| compound | symmetry | system | theory | remark | energy to give off O2 [eV per molecule] |
|---|---|---|---|---|---|
| Co₂Cu₃Li₅O₁₀ | C2/m, monoclinic | species: O2, start: crystal | r²SCAN+U | the crystal is unstable | 1.46 |